HfZrSnS2Se4 (space group Cm)
functional: N12
remark: doubtful: it includes the strain energy of another functional's geometry
enthalpy of mixing ΔH<sub>mix</sub> from the P3m1 end members Hf<sub>2</sub>SnS<sub>2</sub>Se<sub>4</sub> and Zr<sub>2</sub>SnS<sub>2</sub>Se<sub>4</sub>: 0.228 meV atom⁻¹